We ran HSE06-D3(BJ)//r2SCAN+rVV10 on the reaction Hf(CH3)3* + F* → Hf vacancy + HfF(CH3)3(g) at a top Hf atom (originally bonded to 6 F) on non-crystalline HfOF2 (surface area of 1.39 nm² per cell) (remark: not checked against measurements; one site of one small amorphous model) and found that its desorption energy of the volatile etch product is 2.26 eV.
We ran RPBE//rev-vdW-DF2 on the reaction Si3H8* → SiH3SiHSiH3* + H* on Ni/Si-terminated NiSi(111) precovered with 2.6 Si per nm² (1.16 nm² cell) and found that its reverse activation energy relative to the separately adsorbed products is 1.35 eV and its transition-state energy relative to the gas-phase reactant is 0.85 eV.
We ran r2SCAN+rVV10 on Si_Al at the 180° (10-10) domain wall in wurtzite AlN (IDB*-type zigzag wall, +2% biaxial c-plane strain, defect charge +1, wall area per defect 93 Å²) and found that its shortest silicon bond at the most stable domain-wall position is 1.78 angstrom, its Si Bader charge at the energetically favoured wall site is 3.15 e, its shortest Si bond length in the preferred domain is 1.78 angstrom and its Bader charge of Si in its preferred domain is 3.14 e.
We ran B3LYP-D4/C-PCM on the second intermediate in the aqueous cleavage of the Sn-O bond of Sn(OH)3-OGa(OH)2(H2O) (a cluster model of an oxide of In, Ga, Zn or Sn, such as IGZO or ITO) by HCl (3 further explicit waters, etchant at 1 mol/L, its parts already together, a path on which the metal first binds the new group; at this point: with the bond whole and a new group other than water on the metal) and found that its r(Sn–O_leaving) is 2.139 angstrom, its new Sn–Cl bond length is 2.438 angstrom and its entering group–reaction centre–leaving group bond angle is 91 degrees.
We ran GGA-PBEsol on polar Pca2₁ HfO2 containing Ca on 6.25% of cation sites together with compensating O-site vacancies on 3.12% of O sites ((111) film, equibiaxial strain +2%, one SQS realization, cell contents Hf30Ca2O62) (remark: not checked against measurements) and found that its average clamped static dielectric constant is 25.3, its static dielectric constant normal to the film at fixed strain is 24.9, its direction-averaged optical permittivity is 4.99, its static relative permittivity ε_r along the long axis a at constant strain is 21.9, its static dielectric constant along b at fixed strain is 26.4 and its ε_33^S (static, polar axis c) is 27.6.
When an O atom (bonded to H and C) of intact adsorbed acetic acid on bare GaAs(110) (coverage 0.74 per nm²) is calculated with r2SCAN ΔSCF on r2SCAN+rVV10 geometries (remark: not checked against measurements; less sure, as electrons probably drifted into a level that the hole pulls down), the O 1s binding energy shift relative to O bonded to H and C in gas-phase AcOH is -1.16 eV and the final-state (screening) part of the O 1s shift (relative to O bonded to H and C in gaseous AcOH) is -2.41 eV.
We ran r2SCAN meta-GGA on a defect pair of a Si vacancy and C at the Si position (V_Si–C_Si) in alpha-quartz silica [P3_221] (charge 0, C1 symmetry, atom: the defect's C, with 4 O as neighbours) (remark: may depend on the cell's size and k-points) and found that its Einstein frequency along the stiffest axis (all other atoms fixed) is 1020 cm-1, its ν̃_E (intermediate-stiffness axis, all other atoms fixed) is 970 cm-1 and its Einstein wavenumber along the softest principal axis (all other atoms fixed) is 863 cm-1.
We ran PBE0-D3(BJ)//ωB97X-D3(BJ) on the gas-phase dissociative ionization e⁻ + Fe(C6H6) → Fe⁺ + C6H6 + 2 e⁻ (remark: not checked against measurements; a ground state's spin is unsure) and found that its thermochemical threshold at 0 K is 8.13 eV.
When an extra K atom in silicon-rich hydrogenated amorphous silicon nitride (SiN:H) with 13% H (charge +1, mean over cells) is calculated with r2SCAN+rVV10 on r2SCAN geometries (remark: not checked against measurements; the glass is a bond-switching model; a lower path may be missing), the ΔE‡ for 10 Å migration from the lowest-energy site is 5.98 eV.
We ran PBE0-D3(BJ)//ωB97X-D3(BJ) on the gas-phase dissociative electron attachment e⁻ + nPrOH → CH2CH2OH + CH3⁻ (parent molecule: 1-propanol) (remark: not checked against measurements) and found that its thermochemical threshold at 0 K is 3.76 eV.
When a Zn atom (with a share of the trapped electrons; neighbours O at 1.98, 2.01 and 2.08 Å; nearest metal Ga at 2.50 Å; 1.42 Å from the defect) at an O vacancy holding one H (charge -1; as H on metal; the missing O was bonded to 2 Ga and 1 Zn; nearest metals Zn at 1.4 Å, Ga at 1.4 Å, Ga at 2.0 Å, Zn at 3.4 Å and Zn at 3.7 Å) in a-InGaZnO4 obtained at a quenching rate of 3 K ps⁻¹ is calculated with r2SCAN meta-GGA (remark: a learned potential made the glass; it may ionize in a larger cell; metals trap two of the electrons, and in HSE06 such forms are almost never as stable as charge +1), the sphere-projected s population difference for the same atom (defective minus defect-free) is 0.05.
We ran transition-state theory on HSE06-D3(BJ)//r2SCAN+rVV10 on the reaction Ge2H6(g) + H* → GeH3* + GeH4(g) (exchange with a surface group; the molecule's Ge atom gives one of its own H atoms to the leaving group, and takes the surface's) at a surface Si atom on H-covered Si(001)-2×1, with one C atom just under the site (2.36 nm² cell) (remark: not checked against measurements) and found that its lg(k/s⁻¹), adsorbed state → TS, at 800 °C is 6.2 and its lg(k/s⁻¹), adsorbed state → TS, at 1000 °C is 7.4.